First-principles data

- NiWN<sub>2</sub> (P6<sub>3</sub>/mmc): r²SCAN E<sub>f</sub> -0.26 eV per atom
- K<sub>2</sub>Fe<sub>7</sub>O<sub>11</sub> (P1): r2SCAN+U E<sub>f</sub> -1.56 eV per atom
- Pd3V2O8 (R-3m): r2SCAN+U E<sub>f</sub> -1.42 eV per atom
- K<sub>2</sub>Au<sub>2</sub>P<sub>2</sub>Se<sub>6</sub> (C2/m): r2SCAN+rVV10 E<sub>f</sub> -0.55 eV per atom
- LaNpN<sub>3</sub> (Imma): r²SCAN E<sub>f</sub> -1.55 eV per atom
- Ba3RuON4 (I4/mcm): r²SCAN E<sub>f</sub> -1.03 eV per atom
- Hg<sub>3</sub>Te<sub>2</sub>F<sub>2</sub> (I2<sub>1</sub>3): r²SCAN E<sub>f</sub> -0.81 eV per atom
- HfB<sub>2</sub>O<sub>5</sub> (P4/nbm): r²SCAN E<sub>f</sub> -3.02 eV per atom
- CdThF<sub>6</sub> (C2/m): r²SCAN E<sub>f</sub> -3.70 eV per atom
- double perovskite LiPr<sub>2</sub>OsO<sub>6</sub>: r²SCAN E<sub>f</sub> -2.65 eV per atom
- Ag<sub>2</sub>MnTeO<sub>6</sub> (Imm2): PBE E<sub>f</sub> -0.85 eV per atom
- Pd3Ga (Pm-3m): PBE E<sub>f</sub> -0.45 eV per atom
- AgFeSe2 (Pc): r2SCAN+rVV10 E<sub>f</sub> -0.11 eV per atom
- BaPd<sub>2</sub>Sb<sub>2</sub> (P4/nmm): r2SCAN+rVV10 E<sub>f</sub> -0.87 eV per atom
- KNi<sub>2</sub>P<sub>2</sub> (Cmcm): r²SCAN E<sub>f</sub> -0.60 eV per atom
- monoclinic Ni4Fe8Ce (C2/m, #12): r²SCAN E<sub>f</sub> -0.08 eV per atom